Computed values

| Crystal | Space group | System | Method | Remark | Result |
|---|---|---|---|---|---|
| quartz (SiO2) | P3_221, no. 154 | C–Mg complex (C_O–Mg_Si), charge +1, C1 symmetry, local vibrational mode: the only one, mainly a stretch of O-C | PBEsol at r2SCAN's lattice | its lab check passed, but had no case like this; may lie within the host's longitudinal optical band | harmonic vibrational frequency (72-site supercell, single k-point) 1283 cm-1 |
| Si(110) surface with all other sites capped by H | - | band of the bend of SiH bonded to three Si (8 modes per cell) at the reacting site after the step SiHCl3(g) → SiCl3* + H* (at two bonded surface atoms (bare Si and bare Si)), computational cell 1.3 nm² in area | DFT-PBEsol | the product may have lower forms | harmonic vibrational frequency (intensity-weighted average) 592 cm-1 |
| β-Si3N4 | - | interstitial H (H_i), charge -1, Cs symmetry, local vibrational mode: the 3rd highest of 3, a bend or wag of H across its bonds to Si and Si | PBEsol at r2SCAN's lattice | - | harmonic vibrational wavenumber 1393 cm-1 |
| hydroxylated (-111) surface of monoclinic HfO2 with 2.3 terminal OH/nm² and 2.3 bridging OH/nm² | - | band of the bend of OH bonded to two Hf (mixed with the antisymmetric Hf-O stretch of O bonded to three Hf; the 3rd highest in wavenumber of 5 such; one mode per cell) at the reacting site after the step O-HfCl3* + H2O → O-HfCl2(OH)* + HCl (earlier: HfCl4 binds at O-H and loses Cl as HCl), computational cell 1.3 nm² in area | rev-vdW-DF2 | such values missed their lab check in r2SCAN+rVV10; the product may have lower forms | ω_harm 656 cm-1 |
| hydroxylated α-Al2O3(0001) (15.3 bridging OH/nm²) | - | band of the umbrella of CH3 bonded to O (3 modes per cell) at the reacting site after the step O-H* + Hf(OMe)4 → O-Hf(OMe)3* + MeOH, computational cell 1.4 nm² in area | r2SCAN+rVV10 | such values missed their lab check in r2SCAN+rVV10; the product may have lower forms | harmonic vibrational frequency (intensity-weighted average) 1458 cm-1; ν̃_harm with H replaced by ²H 1072 cm-1 |